Calculated properties

formula; symmetry; case; method; remark; isotropic part of the ²⁹Si hyperfine tensor [MHz]; b(²⁹Si) (A∥ = a + 2b) [MHz]
3C-SiC; F-43m; silver-for-silicon substitution (Ag_{Si}), 3C polytype, charge 0, spin 3/2, about Td symmetry, nucleus: Si with 4 C at 1.85 to 1.89 Å, 3.12 Å from the atom with the most spin, mean of 12 alike; DD-PBE0 on HSE06 geometries; the isotropic part lacks core polarization; 5.20; -0.24